First-principles data

When the gas-phase reaction Si(OCH3)3(CH2CH2CH3) + SiH3NHSiH3 → Si(OCH3)2(N(SiH3)2)(CH2CH2CH3) + CH3OH (second reactant: a molecular model of an imide bridge; surface modeled: silicon nitride) is calculated with ωB97M-V//ωB97X-D3(BJ) (remark: not checked against measurements), the ΔG of reaction at 400 °C and 1 bar is 35.7 kJ/mol.